Calculated properties

With DFT (PBEsol), we obtain for FeCo3Rh4Si4 [Pm] (remark: the magnetic order is undecided) a net magnetic moment of 0.00 μB/atom. With r2SCAN meta-GGA, we obtain for Zn2GeN2 [C2/m] a net magnetic moment of 0.00 μB/atom. Calculations on CoSi [P2_1/c] with r2SCAN meta-GGA yield a net magnetic moment of 0.00 μB/atom. Calculations on CaZnHf2N4 [R3m] with r2SCAN meta-GGA yield a net magnetic moment of 0.00 μB/atom. Calculations on CoAl2Se4 [P21/c] with r²SCAN+rVV10 yield a net magnetic moment of 0.00 μB/atom. Calculations on LiBrF4 [P4/nmm] with r2SCAN meta-GGA yield a net magnetic moment of 0.00 μB/atom. With r²SCAN+rVV10, we obtain for BiSbSe4 [I4_1/acd] a net magnetic moment of 0.00 μB/atom. Calculations on SrCuO [Cmcm] with r2SCAN meta-GGA yield a net magnetic moment of 0.00 μB/atom. With r2SCAN meta-GGA, we obtain for In2Al [P4/mbm] a net magnetic moment of 0.00 μB/atom. With r²SCAN+rVV10, we obtain for Ni3Ga2Sb4 [P21/m] a net magnetic moment of 0.00 μB/atom. Calculations on W5Si [P4/nmm] with r2SCAN meta-GGA yield a net magnetic moment of 0.00 μB/atom. Calculations on Ag2MgHfO4 [Pnnm] with r2SCAN meta-GGA yield a net magnetic moment of 0.00 μB/atom.